formula & functional & remark & binding energy (positive if they attract) (between neutral defects) [eV] \\
\hline
Fe on W's site beside a vacancy of Se in free-standing monolayer 2H-WSe2 & r2SCAN+rVV10 & not checked against measurements & 1.05 \\
Fe_Mo–V_S complex in free-standing monolayer 2H-MoS2 & HSE06 & not checked against measurements & 1.50 \\